compound & space group & case & method & remark & result \\
\hline
Aurivillius-phase SrBi2Ta2O9 & Cmc21 & Sn on Bi's site & r²SCAN with HSE06 band edges & - & trap level E$_{t}$ − E$_{v}$ (+/−) 2.42 eV; trap depth E$_{c}$ − E$_{t}$ (+/−) 1.33 eV \\
monoclinic hafnium oxide & P2$_{1}$/c & Ca–Sn defect pair (Ca$_\text{Hf}$–Sn$_\text{Hf}$) & HSE06 hybrid DFT & - & binding energy (energy released on pairing) for Fermi level in the middle of the gap 0.11 eV \\
Be$_{2}$PN$_{3}$ & Cmc2$_{1}$ & Li dopant on a Be site & r²SCAN with HSE06 band edges & further charges may be stable & zero-phonon line for electron capture in charge state 0 4.96 eV; lattice reorganization energy λ (e⁻ capture, initial q = 0) 0.84 eV; average phonon energy for electron capture in charge state 0 104 meV; HR factor S, lower limit (e⁻ capture, charge state 0) 8.1; classical NMP barrier (e⁻ capture, initial charge state 0) 5.05 eV; luminescence peak if a centre of charge 0 captures an electron radiatively 4.12 eV \\
Y$_{3}$Al$_{5}$O$_{12}$ (YAG) & - & diffusion of interstitial Li, garnet, 1+ charge state & RPA+ on HSE06's orbitals & this method missed its lab check & 3D migration barrier 0.28 eV \\
Nb$_{6}$Mg$_{3}$O$_{11}$ & P$\bar{3}$m1 & Nb-site vacancy, at the defect's most favorable μ limit & r²SCAN with HSE06 band edges & - & ΔE$_{f}$(q = +1) with the Fermi energy at the VBM 2.60 eV \\
Mg3VO4 & Cmmm & (010) surface, ending in Mg2O2 over MgVO2, from the bulk band edges & r²SCAN+U & - & electron affinity -0.08 eV \\
Cu2MgO4 & I41/a & interstitial O, in equilibrium with the phases into which the crystal would decompose & r²SCAN with HSE06 band edges & - & formation energy with the Fermi level at midgap 2.13 eV \\
PaInI$_{6}$ & C2/m & - & r²SCAN+rVV10 & - & formation energy -0.91 eV atom⁻¹ \\
GaSb (gallium antimonide) & - & diffusion of interstitial In, zinc-blende, 1+ charge state & RPA+ on HSE06's orbitals & HSE06's gap at that k-point is only 0.45 eV in one structure, and the RPA is unsure at small gaps & 3D migration barrier 1.38 eV \\
In(NO3)3 & Cc & O vacancy, site 4a at 0.52 0.47 0.71 & r²SCAN with HSE06 band edges & further charges may be stable & no. of unpaired electrons for defect charge +1 1; no. of unpaired electrons for defect charge 0 0.00 \\
(10$\bar{1}$2)-oriented PdUSb surface & P6$_{3}$/mmc & terminated by PdSb over 2 U & r2SCAN meta-GGA & - & outward displacement of the outermost Sb atoms relative to the slab centre 0.02 Å; outward displacement of the outermost Pd atoms relative to the slab centre -0.74 Å \\
(103)-oriented Co$_{2}$CaGe$_{2}$ surface & I4/mmm & terminated by Co over Ge & r2SCAN meta-GGA & - & scalar surface stress ½ Tr f (positive if tensile) -0.6 N/m \\
ordered Cd$_{0.75}$Zn$_{0.25}$S & P$\bar{4}$3m & S-on-Cd antisite & r²SCAN with HSE06 band edges & further charges may be stable & no. of unpaired electrons for defect charge +2 0.00; no. of unpaired electrons for defect charge +1 1; no. of unpaired electrons for defect charge 0 0.00; no. of unpaired electrons for defect charge -2 0.00 \\
(0001)-oriented Zr$_{6}$CN$_{3}$ surface & R3 & terminated by N over 3 Zr, N and C and, on the other side, terminated by N over 3 Zr and C & r2SCAN meta-GGA & - & mean specific surface energy 2.46 J m⁻²; directionally averaged mean tensile surface stress f -1.6 N/m \\
Pb3ZrTi2O9 & Pmm2 & N on O's site, site 1c at 0.5 0 0.65 & r²SCAN with HSE06 band edges & - & emission FWHM at 300 K for electron capture in charge state 0 0.58 eV \\
diamond cubic silicon & Fd$\bar{3}$m & Bi–P defect pair (Bi$_\text{Si}$–P$_\text{Si}$) & r2SCAN meta-GGA & - & binding energy (energy released on pairing) for Bi$_\text{Si}^{+}$ + P$_\text{Si}^{+}$ ⇌ (Bi$_\text{Si}$–P$_\text{Si}$)$^{2+}$ -0.45 eV \\